Simulation summary

Crystal  Space group  Case  Functional  Remark  Substitution energy [eV]
V3Mo4 intermetallic  R-3  hafnium-for-molybdenum substitution (Hf_Mo) (next to 2 Mo and 6 V), site fraction 1/16  PBEsol  -  0.71
Pt3Ni5  C2/m  Au substituting for Ni (next to 9 Ni and 3 Pt), 1 in 15  PBEsol  -  0.30
FePtPdCu intermetallic  I-4m2  lead-for-palladium substitution (Pb_Pd), site fraction 1/8  PET-OMat-S (machine-learned potential)  -  1.73
Ti4Ru5Ga intermetallic  P4/mmm  lead-for-gallium substitution (Pb_Ga), site fraction 1/4  PBEsol  doubtful  2.23
V6IrGa intermetallic  Pm-3  germanium-for-gallium substitution (Ge_Ga), site fraction 1/4  r2SCAN+rVV10  -  -0.41
InGaO3 II  -  copper-for-gallium substitution (Cu_Ga), site fraction 1/6  r²SCAN  doubtful: two programs disagree under PBEsol  4.35
ZrMoSi4C6  Pmm2  Hf substituting for Zr, 1 in 4  LDA  doubtful: it includes the strain energy of another functional's geometry  -0.21
calcium ruthenium oxide Ca2Ru2O7  I41/amd  arsenic-for-ruthenium substitution (As_Ru), site fraction 1/8  HSE06  doubtful: the cells may differ in a second way, such as a distortion that only some of them made, so their differences needn't come from the stated change  -1.85
zinc-blende CdS  F-43m  Ca substituting for Cd, 1 in 16  r2SCAN-L  doubtful: it includes the strain energy of another functional's geometry  -2.47
RuPt intermetallic  P4/nmm  nickel-for-platinum substitution (Ni_Pt), site fraction 1/16  PBEsol  -  0.22
cesium gallium selenide CsGaSe2  C2/c  silicon-for-gallium substitution (Si_Ga), site fraction 1/8  r2SCAN+SOC  doubtful: it includes the strain energy of another functional's geometry  2.02
Hf4TaSe10  P-3m1  Cl substituting for Se (site 1 of 5), 1 in 40  r²SCAN  doubtful: it includes the strain energy of another functional's geometry  -0.28
MgPd4Sn2 intermetallic  R-3m  copper-for-palladium substitution (Cu_Pd) (5-fold site), site fraction 1/16  PBEsol  -  0.96
palladium copper selenide Pd3CuSe6  R3  iron-for-palladium substitution (Fe_Pd) (site 1 of 3), site fraction 1/12  MACE-MPA-0 (machine-learned potential)  -  0.20
PdTl2F6  P-3m1  Pb substituting for Tl, 1 in 6  r²SCAN  -  -0.76
Ir5Al  Cmmm  Ag substituting for Ir (site 1 of 3), 1 in 30  r²SCAN  -  1.33
Co2NiCu3Al6 intermetallic  Cm  palladium-for-copper substitution (Pd_Cu) (site 2 of 3), site fraction 1/9  MACE-MPA-0 (machine-learned potential)  -  -1.10
Ca2Ir3NiGe4  C222  Sn substituting for Ge (site 1 of 3), 1 in 12  MS2  doubtful: it includes the strain energy of another functional's geometry  0.45
ordered Mg0.75Hg0.25Se  Pmn21  silver-for-mercury substitution (Ag_Hg), site fraction 1/4  LDA  doubtful: it includes the strain energy of another functional's geometry  1.61
Sc3PdNi2 intermetallic  P4/mmm  cobalt-for-nickel substitution (Co_Ni), site fraction 1/8  MACE-MPA-0 (machine-learned potential)  -  0.27
magnesium cobalt phosphide MgCo2P2  I4/mmm  indium-for-magnesium substitution (In_Mg), site fraction 1/5  PET-OMat-S (machine-learned potential)  -  1.74
Hf1 Se1 Te3 Zr1  Cm  antimony-for-tellurium substitution (Sb_Te) (site 2 of 3), site fraction 1/18  r2SCAN+D3(BJ)  -  1.52
hafnium nickel silicide HfNi2Si2  I4/mmm  iron-for-silicon substitution (Fe_Si), site fraction 1/10  PBEsol  -  2.32
CuAu-ordered CuInS2  -  sodium-for-indium substitution (Na_In), site fraction 1/8  r²SCAN  -  0.44